Computed values

When SnCa2Te3 in P-3m1, trigonal is calculated with evGW0@PBEsol, the calculated band-gap energy is 1.95 eV. When Zr4HfC4P in I4/mmm, tetragonal is calculated with LAK, the calculated band-gap energy is 0.00 eV.